Computed values

r2SCAN run on Pd2Ni4ZnCd5 (space group #139) finished: D(E) averaged from about 0.4 eV below to about 0.4 eV above EF = 0.396 states/eV per atom
r2SCAN+SOC run on HfIn2 (space group #123) finished: D(E) averaged from about 0.4 eV below to about 0.4 eV above EF = 0.632 states/eV per atom
HSE06 run on Mo8CuAg (space group P-1) finished: D(E) averaged from about 0.4 eV below to about 0.4 eV above EF = 0.678 states/eV per atom
r2SCAN+D3(BJ)-ATM run on RhCu2Sn (space group #12) finished: D(E) averaged from about 0.4 eV below to about 0.4 eV above EF = 0.432 states/eV per atom